alpha-ZnP2O6 [C2/c, No. 15], N replacing O (N_O), Wyckoff position 8f (0.15, 0.49, 0.46), at the chemical potential limit most favorable to the defect by r2SCAN with HSE06 band edges (remark: further charges may be stable) -> formation energy with Fermi level in mid gap 1.38 eV
monoclinic RbTlAgBr6 [C2, No. 5] by r2SCAN+rVV10 shifted to the HSE06 gap -> direct absorption at 589 nm 13 per μm
triclinic AlTi2VO6 [P1, No. 1] by r2SCAN+U -> rms displacement along one axis at 298 K (Al) 0.062 Å, rms displacement along one axis at 298 K (Ti) 0.061 Å, rms displacement along one axis at 298 K (V) 0.060 Å, rms displacement along one axis at 298 K (O) 0.068 Å
rock-salt PbS, N replacing S (N_S) by HSE -> transition level above valence band (0/-1) 0.00 eV, transition level below conduction band (0/-1) 0.81 eV
orthorhombic ZrCo [Cmcm, No. 63] by r²SCAN -> mean spins with what they induce (Co) 0.53 μB
tetragonal CaCoIrP2 [I-4m2, No. 119] by r2SCAN+SOC -> magnetic anisotropy constant 0.74 MJ/m³, magnetic anisotropy energy 0.35 meV per magnetic atom
a-Al2O3, Cr replacing Al (Cr_Al), mean across sites by r²SCAN (remark: the same calculation in HSE06 failed its lab check; a learned potential made the glass) -> transition level above valence band (+3/+2) -0.92 eV, transition level above valence band (+2/+1) -0.24 eV, transition level above valence band (+1/0) 0.91 eV, transition level above valence band (0/-1) 3.54 eV, transition level above valence band (+3/+1) -0.58 eV
orthorhombic Ni5PdPt6 [Immm, No. 71] by r2SCAN+SOC -> orbital moments (spins along b, Pd) 0.013 μB, orbital moments (spins along a, Pd) -0.018 μB